Computed values

[r²SCAN+U] K2UCl4F2 [P-1]: electron density of states mass = 23 m_e, effective density of conduction states at 300 K = 2.7e+21 per cm³, distance to the next conduction band of its spin = 0.00 eV, distance to the conduction bottom of the other spin = 0.65 eV, hole mass = 40 m_e, hole density of states mass = 9.9 m_e
[r²SCAN+U] Ag₂CuCoF₆ [#14]: electron density of states mass = 2.2 m_e, effective density of conduction states at 300 K = 8.1e+19 per cm³, distance to the next conduction band of its spin = 0.16 eV, distance to the conduction bottom of the other spin = 0.96 eV, hole mass = 2.1 m_e, hole density of states mass = 3.4 m_e
[r²SCAN+rVV10] CsCaGaS₃ [#63]: electron density of states mass = 0.53 m_e, effective density of conduction states at 300 K = 9.7e+18 per cm³, distance to the next conduction band = 0.30 eV, hole mass = 1.3 m_e, hole density of states mass = 4.3 m_e, effective density of valence states at 300 K = 2.3e+20 per cm³
[r²SCAN+rVV10] K₃AcNp₂Te₆ [#12]: electron density of states mass = 0.82 m_e, effective density of conduction states at 300 K = 1.9e+19 per cm³, distance to the next conduction band of its spin = 0.10 eV, distance to the conduction bottom of the other spin = 0.32 eV, hole mass = 0.90 m_e, hole density of states mass = 0.64 m_e
[r2SCAN] delta-Lu₆UO₁₂: electron density of states mass = 21 m_e, effective density of conduction states at 300 K = 2.4e+21 per cm³, distance to the next conduction band = 0.72 eV, hole mass = 3.8 m_e, hole density of states mass = 15 m_e, effective density of valence states at 300 K = 1.4e+21 per cm³
[r²SCAN+rVV10] Tl₂MgCdBr₆ [#148]: electron density of states mass = 0.52 m_e, effective density of conduction states at 300 K = 9.3e+18 per cm³, distance to the next conduction band = 2.75 eV, hole mass = 1.7 m_e, hole density of states mass = 5.4 m_e, effective density of valence states at 300 K = 3.2e+20 per cm³
[r2SCAN] GdAu₂(SO₄)₄ [#12]: electron density of states mass = 9.1 m_e, effective density of conduction states at 300 K = 6.9e+20 per cm³, distance to the next conduction band of its spin = 0.20 eV, distance to the conduction bottom of the other spin = 0.01 eV, hole mass = 4.3 m_e, hole density of states mass = 2.9 m_e
[r²SCAN+rVV10] RbErS₂ [#166]: electron density of states mass = 1.3 m_e, effective density of conduction states at 300 K = 3.7e+19 per cm³, distance to the next conduction band = 2.60 eV, hole mass = 0.85 m_e, hole density of states mass = 1.7 m_e, effective density of valence states at 300 K = 5.8e+19 per cm³